First-principles data

## monoclinic BiAlS2(010) surface in P2/c, 10.5 Å slab
rev-vdW-DF2 results
remark: doubtful: it includes the strain energy of another functional's geometry
surface energy: 0.63 J/m2

## tetragonal Ga2Ni4Sr(101) surface in I4/mcm, 7.9 Å slab
MACE-MPA-0 (machine-learned potential) results
surface energy: 1.21 J/m2

## tetragonal PdIr8(001) surface in I4/mmm, 5.7 Å slab
PET-MAD-S 1.6 (machine-learned potential) results
surface energy: 2.85 J/m2

## rhombohedral Ni2PtCo2(10-11) surface in R-3m, 6.7 Å slab
EAM (force field) results
surface energy: 2.24 J/m2